Calculated properties

InGa2P2As (Imm2), under uniaxial strain of -2.4% in the [100] direction by GFN1-xTB (tight binding) => ΔE vs. the undeformed cell 3.983 meV atom⁻¹, uniaxial stress (tension positive) -2.279 GPa
Rb2NiTe2 (Immm) by DFT (PBE) (remark: without LO-TO splitting) => ω_max(Γ) 228 cm^-1
LaH2F (P6/mmm), -2% uniaxial strain along [11-20] by DFT (PBEsol) => length of lattice vector a 4.137 Å, unit-cell edge length c 4.613 Å, ρ 3.937 g/cc, average nearest-neighbour interatomic distance 2.323 Å, minimum first-shell coordination distance d_min of La 2.306 Å, maximum first-shell bond length around lanthanum 2.387 Å
fluorite magnesium difluoride, ε = -3% along [110], all other strain components zero by vdW-DF-cx => lowest optical-branch frequency at the BZ center (negative for an imaginary mode) 292.6 cm^-1
Li2Cr3SbO8 (R-3m) by PBE+U => cell volume per atom 11.1 A^3/atom
Sr2NbSnO6 (P4/mmm) by DFT (PBE) => ρ 5.748 g/cc, average nearest-neighbour interatomic distance 2.208 Å, length of lattice vector a 4.105 Å, unit-cell edge length c 8.278 Å, Nb-site bond length averaged over the 6 nearest neighbours 2.036 Å
TlGaBi2 (P4/mmm), under uniaxial strain of -0.8% in the [100] direction by PET-OMat-S (machine-learned potential) => cell volume per atom 29.5 A^3/atom
HfTiSSe3 (P3m1) by PET-OMat-S (machine-learned potential) (remark: doubtful: it includes the strain energy of another functional's geometry) => E_f -1.25 eV per atom